First-principles data

With PBE0-D3(BJ), we obtain for the gas-phase reaction SnH3(SH) → SnH3 + SH a Sn-L bond length in the reactant (L = leaving ligand, bound through S) of 2.408 Å, an overall Wiberg-Mayer bond order between the leaving ligand and the rest of the complex of 0.94, a relaxed force constant (1/compliance constant) of the scissile bond of 190 N/m, a QTAIM charge of the leaving ligand in the reactant of -0.46 e and an unrelaxed electronic dissociation energy of 314 kJ mol⁻¹.